Crystal, Space group, Method, Shear modulus [GPa], Young's modulus [GPa]
cubic Eu₃SnO, Pm3̄m, r2SCAN meta-GGA, 40.7, 98
Pt4Si, Pbcm, r2SCAN meta-GGA, 38, 109